First-principles data

BN (boron nitride) (F-43m), point defect V_B, charge 0, spin 3/2, about Td symmetry, nucleus: B with 4 N at 1.56 Å, 2.88 Å from the atom with the most spin, mean of 12 alike by HSE (remark: in a test radical the isotropic part was over 25% off the all-electron value) => principal ¹¹B hyperfine value (smallest in size) -0.11 MHz, principal ¹¹B hyperfine value (middle in size) -0.99 MHz, principal ¹¹B hyperfine value (largest in size) -1.08 MHz, core-polarization part of the isotropic ¹¹B hyperfine coupling 0.08 MHz